When BiInAu3Sb [Cmmm, No. 65] (superlattice, 1/1 stacking) is calculated with SG4 (remark: doubtful: it includes the strain energy of another functional's geometry), the E_form is -0.02 eV per atom.
We ran r2SCAN on GaAlCu3NiHf2 [P3m1, No. 156] (superlattice, 3/3 stacking) and found that its E_form is -0.42 eV per atom.
When Al2CuCo2 [I4mm, No. 107] is calculated with rev-vdW-DF2 (remark: doubtful: it includes the strain energy of another functional's geometry), the E_form is -0.38 eV per atom.
We ran HSE06 on IrSn2 [Fm-3m] (remark: doubtful: it includes the strain energy of another functional's geometry) and found that its E_form is -0.39 eV per atom.
When α-copper gallium oxide is calculated with r2SCAN, the E_form is -1.51 eV per atom.
We ran PET-OMat-S (machine-learned potential) on Pd5Fe [Cmmm, No. 65] and found that its E_form is -0.10 eV per atom.
We ran rMS-RPBEl on KTiO3 [C2/m] (remark: doubtful: it includes the strain energy of another functional's geometry) and found that its E_form is -2.12 eV per atom.
When AgAuF4 [Pmmm] (1 + 1 superlattice) is calculated with HSE06+D3(BJ) (remark: doubtful: it includes the strain energy of another functional's geometry), the E_form is -0.78 eV per atom.
We ran r2SCAN on ScSbIn2O6 [R3] (1 + 1 superlattice) and found that its E_form is -2.13 eV per atom.
We ran PET-MAD-S 1.6 (machine-learned potential) on Mg2SrP2 [I4/mmm, No. 139] and found that its E_form is -1.03 eV per atom.
We ran WC on InAlMn6Cr4 [P4/mmm, No. 123] (superlattice, 1/1 stacking) (remark: doubtful: it includes the strain energy of another functional's geometry) and found that its E_form is 0.00 eV per atom.
We ran optB88-vdW on Al2CuTi2 [I4mm, No. 107] (remark: doubtful: it includes the strain energy of another functional's geometry) and found that its E_form is -0.35 eV per atom.
When V8WMo [P4/n, No. 85] (superlattice, 2/2 stacking) is calculated with MACE-MPA-0 (machine-learned potential), the E_form is -0.05 eV per atom.
When CuGeAsTe [R3m, No. 160] is calculated with PET-OMat-S (machine-learned potential), the E_form is -0.05 eV per atom.
We ran SCAN+rVV10 on Ag2PdSe [Cmcm, No. 63] (remark: doubtful: it includes the strain energy of another functional's geometry) and found that its E_form is -0.13 eV per atom.
We ran TM on W2TiTa [P4/mmm, No. 123] (superlattice, 1/1 stacking) and found that its E_form is 0.01 eV per atom.
When Sc2HfTl [P4/mmm] is calculated with PET-OMat-S (machine-learned potential), the E_form is -0.15 eV per atom.
We ran LDA on NiCuCo2Mo4 [Pmm2, No. 25] (superlattice, 1/1 stacking) (remark: doubtful: it includes the strain energy of another functional's geometry) and found that its E_form is 0.03 eV per atom.
We ran RPA@r2SCAN on ScRbSe2 [R3m, No. 160] and found that its E_form is -1.83 eV per atom.
When AlNiRuCo [P4/nmm, No. 129] (superlattice, 1/1 stacking) is calculated with TM (remark: doubtful: it includes the strain energy of another functional's geometry), the E_form is -0.19 eV per atom.
We ran MACE-MPA-0 (machine-learned potential) on yttrium disulfide [Immm, No. 71] and found that its E_form is -1.71 eV per atom.
We ran r2SCAN+SOC on InHf2Mg [P4/mmm, No. 123] (remark: doubtful: it includes the strain energy of another functional's geometry) and found that its E_form is -0.10 eV per atom.
When NiCoWMo [P4/nmm, No. 129] (superlattice, 1/1 stacking) is calculated with HSE06 (remark: doubtful: it includes the strain energy of another functional's geometry), the E_form is 0.14 eV per atom.
When GaFeMnMo [F-43m, No. 216] is calculated with RPA@PBEsol (remark: doubtful: it includes the strain energy of another functional's geometry), the E_form is -0.09 eV per atom.